| Compound | Space group | System | Theory | Remark | Result |
|---|---|---|---|---|---|
| CsCo2P2 | I4/mmm | - | HSE06 hybrid DFT | - | volume 19.2 Å³/atom |
| YIn2ScO6 | P1 | - | r2SCAN meta-GGA | - | elastic Debye temperature 465.2 K |
| Pb2Sb2O7 | C2/m | - | HSE06 hybrid DFT | - | formation energy -1.16 eV/atom |
| MgZnPbSnS4 | P2/m | +1.2% uniaxial strain along [010] | r2SCAN meta-GGA | without LO-TO splitting | highest zone-center phonon frequency 267 cm-1 |